Computed values

Q: What does r2SCAN shifted to the HSE06 gap give for TaO(AsO4) (#85)?
A: The refractive index n (λ → ∞) is 1.94, the ε_∞ is 3.78, the 589 nm refractive index is 1.98, the birefringence in the long-wavelength limit is 0.091, the optical birefringence at 589 nm is 0.102 and the Abbe coefficient is 37.

Task: estimate the r2SCAN+rVV10 shifted to the HSE06 gap result for Lu2CBr2 (#164).
Answer: refractive index n (λ → ∞) 2.61, ε_∞ 6.81, 589 nm refractive index 2.82, birefringence in the long-wavelength limit 0.286, optical birefringence at 589 nm 0.233 and photon energy hν at the 1 per micron onset of direct absorption 1.81 eV

Task: estimate the r2SCAN+rVV10 shifted to the HSE06 gap result for KNaAuBi (#11).
Answer: refractive index n (λ → ∞) 3.49, ε_∞ 12.2, 589 nm refractive index 3.93, birefringence in the long-wavelength limit 1.282, optical birefringence at 589 nm 1.806 and photon energy hν at the 1 per micron onset of direct absorption 1.26 eV

Q: What does r2SCAN shifted to the HSE06 gap give for Bi13O20 (#197)?
A: The refractive index n (λ → ∞) is 2.35, the ε_∞ is 5.54, the 589 nm refractive index is 2.48, the photon energy hν at the 1 per micron onset of direct absorption is 2.50 eV, the theoretical absorption onset energy minus bandgap is 0.97 eV and the photon energy hν at the 10 per micron onset of direct absorption is 4.18 eV.

Q: What does r2SCAN+rVV10 shifted to the HSE06 gap give for BaLaAgTe3 (#11)?
A: The refractive index n (λ → ∞) is 2.70, the ε_∞ is 7.29, the 589 nm refractive index is 3.08, the birefringence in the long-wavelength limit is 0.058, the optical birefringence at 589 nm is 0.096 and the photon energy hν at the 1 per micron onset of direct absorption is 2.16 eV.

Task: estimate the r2SCAN+rVV10 shifted to the HSE06 gap result for InSn2I5 (#140).
Answer: refractive index n (λ → ∞) 2.80, ε_∞ 7.81, 589 nm refractive index 3.21, birefringence in the long-wavelength limit 0.112, optical birefringence at 589 nm 0.246 and photon energy hν at the 1 per micron onset of direct absorption 2.35 eV

Task: estimate the r2SCAN+rVV10 shifted to the HSE06 gap result for C7H9N (#43).
Answer: refractive index n (λ → ∞) 1.69, ε_∞ 2.87, 589 nm refractive index 1.73, birefringence in the long-wavelength limit 0.265, optical birefringence at 589 nm 0.296 and Abbe coefficient 28

Task: estimate the r2SCAN+rVV10 shifted to the HSE06 gap result for Cs4TeS (P4/mmm).
Answer: refractive index n (λ → ∞) 1.90, ε_∞ 3.60, 589 nm refractive index 2.00, birefringence in the long-wavelength limit 0.013, optical birefringence at 589 nm 0.018 and photon energy hν at the 1 per micron onset of direct absorption 3.22 eV

Q: What does r2SCAN shifted to the HSE06 gap give for Bi3CuS5 (#12)?
A: The refractive index n (λ → ∞) is 3.66, the ε_∞ is 13.4, the 589 nm refractive index is 4.50, the birefringence in the long-wavelength limit is 0.231, the optical birefringence at 589 nm is 0.687 and the photon energy hν at the 1 per micron onset of direct absorption is 0.83 eV.

Q: What does r2SCAN+rVV10 shifted to the HSE06 gap give for TlAuThTe3 (#63)?
A: The refractive index n (λ → ∞) is 3.33, the ε_∞ is 11.1, the 589 nm refractive index is 4.22, the birefringence in the long-wavelength limit is 0.155, the optical birefringence at 589 nm is 0.305 and the photon energy hν at the 1 per micron onset of direct absorption is 1.79 eV.

Task: estimate the r2SCAN shifted to the HSE06 gap result for umbite-type K2TiSi3O9·H2O.
Answer: refractive index n (λ → ∞) 1.65, ε_∞ 2.72, 589 nm refractive index 1.67, birefringence in the long-wavelength limit 0.023, optical birefringence at 589 nm 0.025 and Abbe coefficient 39

Q: What does r2SCAN+U shifted to the HSE06 gap give for TlFe(SO4)2 (#148)?
A: The refractive index n (λ → ∞) is 1.81, the ε_∞ is 3.29, the 589 nm refractive index is 1.87, the birefringence in the long-wavelength limit is 0.002, the optical birefringence at 589 nm is 0.004 and the Abbe coefficient is 16.

Q: What does r2SCAN+rVV10 shifted to the HSE06 gap give for Ag3PTe4 (#31)?
A: The refractive index n (λ → ∞) is 3.38, the ε_∞ is 11.4, the 589 nm refractive index is 3.29, the birefringence in the long-wavelength limit is 0.117, the optical birefringence at 589 nm is 0.501 and the photon energy hν at the 1 per micron onset of direct absorption is 0.69 eV.

Task: estimate the r2SCAN shifted to the HSE06 gap result for Th2N2Po (#139).
Answer: refractive index n (λ → ∞) 3.01, ε_∞ 9.07, 589 nm refractive index 3.51, birefringence in the long-wavelength limit 0.226, optical birefringence at 589 nm 0.574 and photon energy hν at the 1 per micron onset of direct absorption 2.11 eV

Q: What does r2SCAN shifted to the HSE06 gap give for A-type Pr2O3 (#164)?
A: The refractive index n (λ → ∞) is 2.03, the ε_∞ is 4.14, the 589 nm refractive index is 2.07, the birefringence in the long-wavelength limit is 0.030, the optical birefringence at 589 nm is 0.031 and the Abbe coefficient is 38.

Q: What does r2SCAN+rVV10 shifted to the HSE06 gap give for FrCeCdTe3 (#63)?
A: The refractive index n (λ → ∞) is 2.33, the ε_∞ is 5.45, the 589 nm refractive index is 2.47, the birefringence in the long-wavelength limit is 0.109, the optical birefringence at 589 nm is 0.141 and the photon energy hν at the 1 per micron onset of direct absorption is 3.33 eV.

Task: estimate the r2SCAN shifted to the HSE06 gap result for Cs2LiPdF6 (#12).
Answer: refractive index n (λ → ∞) 1.59, ε_∞ 2.54, 589 nm refractive index 1.62, birefringence in the long-wavelength limit 0.057, optical birefringence at 589 nm 0.061 and photon energy hν at the 1 per micron onset of direct absorption 2.65 eV

Q: What does r2SCAN+rVV10 shifted to the HSE06 gap give for C7H6FNO4 (#15)?
A: The refractive index n (λ → ∞) is 1.68, the ε_∞ is 2.82, the 589 nm refractive index is 1.71, the birefringence in the long-wavelength limit is 0.389, the optical birefringence at 589 nm is 0.423 and the Abbe coefficient is 29.

Experimentally, BI3 (P63/m) has a refractive index of 2.32.
Q: What does r2SCAN+rVV10 shifted to the HSE06 gap give for BI3 (#176)?
A: The refractive index n (λ → ∞) is 2.03, the ε_∞ is 4.12, the 589 nm refractive index is 2.11, the birefringence in the long-wavelength limit is 0.344, the optical birefringence at 589 nm is 0.406 and the Abbe coefficient is 16.

Task: estimate the r2SCAN shifted to the HSE06 gap + spin-orbit coupling result for TlAtO3 (#160).
Answer: refractive index n (λ → ∞) 2.61, ε_∞ 6.79, 589 nm refractive index 2.75, birefringence in the long-wavelength limit 0.299, optical birefringence at 589 nm 0.266 and photon energy hν at the 1 per micron onset of direct absorption 1.38 eV

Q: What does r2SCAN+rVV10 shifted to the HSE06 gap give for C11H16N6O6 (#2)?
A: The refractive index n (λ → ∞) is 1.72, the ε_∞ is 2.95, the 589 nm refractive index is 1.76, the birefringence in the long-wavelength limit is 0.397, the optical birefringence at 589 nm is 0.442 and the Abbe coefficient is 26.

Task: estimate the r2SCAN shifted to the HSE06 gap result for CsPmMo2O8 (#164).
Answer: refractive index n (λ → ∞) 1.75, ε_∞ 3.08, 589 nm refractive index 1.79, birefringence in the long-wavelength limit 0.037, optical birefringence at 589 nm 0.038 and Abbe coefficient 31

Q: What does r2SCAN+rVV10 shifted to the HSE06 gap give for KPbScCl6 (#163)?
A: The refractive index n (λ → ∞) is 1.79, the ε_∞ is 3.21, the 589 nm refractive index is 1.83, the birefringence in the long-wavelength limit is 0.067, the optical birefringence at 589 nm is 0.077 and the Abbe coefficient is 27.

Q: What does r2SCAN+rVV10 shifted to the HSE06 gap give for Na3PbIn3Br8 (#166)?
A: The refractive index n (λ → ∞) is 2.05, the ε_∞ is 4.18, the 589 nm refractive index is 2.14, the birefringence in the long-wavelength limit is 0.045, the optical birefringence at 589 nm is 0.047 and the Abbe coefficient is 14.